Calculated properties

PET-MAD-S 1.6 (machine-learned potential) run on barium copper arsenide BaCuAs (space group Cmcm, #63) finished: incompressibility = 42 GPa
PET-OMat-S (machine-learned potential) run on Fe2PtPdSi2 (space group P4mm) finished: incompressibility = 183 GPa